Pt$_{3}$S$_{2}$Se$_{4}$ [No. 12], C2/m ordering, 39% unlike pairs
functional: optB88-vdW
remark: doubtful: it includes the strain energy of another functional's geometry
total energy minus that of the C2/m configuration in which 50% of pairs are unlike: -1.510 meV per atom